We ran PET-MAD, in a cluster expansion on structures that the potential relaxed and DFT didn't on Al₂Zn₂Ca [I4/mmm] (pair: Al Zn) (remark: or higher) and found that its T for full site disorder (MLIP-based CE) is 4000 K.